Simulation summary

1. bilayer of MoSSe (S-Mo-Se from the bottom) over MoSSe (Se-Mo-S from the bottom) along the sliding path from AbA BcB to AbA CaC, anion sites in capitals, lowest plane first, at a biaxial strain of +4%: rev-vdW-DF2 (remark: not checked against measurements; sensitive to the choice of valence shells) shear domain wall energy (Frenkel-Kontorova model) 0.875 eV/nm, E_DW (tensile wall, FK model) 1.416 eV/nm, width of a tensile stacking boundary according to the Frenkel-Kontorova model 5.18 nm